| Crystal | Space group | System | Theory | Result |
|---|---|---|---|---|
| LaNiTeO6 | C2 | - | r2SCAN | shear modulus 56 GPa; Young's modulus 148 GPa |
| La2Pd4Al3 | Cmce | (150) surface | r2SCAN | work function 3.3 eV |
| FeBe3 | Pm-3m | - | r2SCAN | bulk modulus 153 GPa |
| Fe3B2 | P4/mbm | (201) surface | r2SCAN | surface energy 2.5 J/m2 |